{"compound": "magnesium nickel phosphide (Mg2Ni3P)", "space_group": "R-3m, #166", "system": "neutral missing P atom (VP), 24-atom host supercell", "method": "PBEsol", "D(E) averaged from about 0.4 eV below to about 0.4 eV above E_F [states/eV per atom]": 0.491}
{"compound": "vacancy-ordered double perovskite cesium hexachlorotungstate(IV)", "system": "(111) slab, 18.3 Å thick film", "method": "MACE-MPA-0 (machine-learned potential)", "surface energy σ [J/m²]": 0.07}
{"compound": "Ba-Pt-Zn-Ga compound BaPtZnGa", "space_group": "R3m, #160", "system": "(11-20) slab, 8.8 Å thick film", "method": "PBEsol", "surface energy σ [J/m²]": 0.83}
{"compound": "Sc3Ga2B4Al3N12", "space_group": "P3, #143", "method": "r2SCAN", "remark": "doubtful: the cell and its end members may not have kept one structure", "ΔE_mix vs. P3m1 ScGa2AlN4 and P3m1 ScB2AlN4 [meV/atom]": -12.75}
{"compound": "tungsten aluminum nitride (WAlN2)", "space_group": "P3m1, #156", "system": "(11-20) slab, 4.5 Å thick film", "method": "PBE", "mean nearest-neighbor separation [angstrom]": 1.879, "film thickness measured between the outermost atomic centers [angstrom]": 3.245, "minimum interatomic distance [angstrom]": 1.838}
{"compound": "Ti2CSn MAX phase", "method": "rSCAN", "D(E) averaged from about 0.4 eV below to about 0.4 eV above E_F [states/eV per atom]": 0.455}
{"compound": "monoclinic zirconium oxide", "space_group": "P2_1/c, #14", "system": "(010) slab, 5.2 Å thick film", "experimental value": "ZrO2 (monoclinic, P21/c): mean surface energy = 1.9 J/m² (surface enthalpy, derived from experimental data)", "method": "LDA", "remark": "doubtful: it includes the strain energy of another functional's geometry", "surface energy σ [J/m²]": 2.70}
{"compound": "tungsten ruthenium iridium oxide (W2RuIrO8)", "space_group": "Cmm2, #35", "system": "neutral Ru on the W site (RuW) (site 2 of 2), 24-atom host supercell", "method": "r2SCAN+rVV10", "remark": "doubtful: the average over energy may be far from the value at the Fermi level itself, and can even change the other way", "D(E) averaged from about 0.4 eV below to about 0.4 eV above E_F [states/eV per atom]": 0.312}
{"compound": "cubic magnesium phosphide", "system": "As on the P site (AsP) (site 2 of 2), 1 out of 16", "method": "PET-OMat-S (machine-learned potential)", "substitution energy [eV]": 0.19}
{"compound": "NbWS3Te", "space_group": "P3m1, #156", "system": "Ta on the W site (TaW), 1 out of 4", "method": "PBE+D3(BJ)", "remark": "doubtful", "D(E) averaged from about 0.4 eV below to about 0.4 eV above E_F [states/eV per atom]": 0.589}
{"compound": "manganese palladium germanide (MnPdGe)", "space_group": "P-62m, #189", "method": "LDA", "D(E) averaged from about 0.2 eV below to about 0.2 eV above E_F [states/eV per atom]": 0.330, "spin polarisation near the Fermi level [%]": -33.72, "largest single-site spin moment (m_max) [μ_B]": 3.078}
{"compound": "PbF2 (lead difluoride)", "space_group": "R-3m, #166", "system": "O on the F site (OF), (111)-oriented, in-plane biaxial strain of -3%, 1 of 16 sites doped", "method": "LDA", "remark": "doubtful: it includes the strain energy of another functional's geometry", "substitution energy [eV]": 3.45}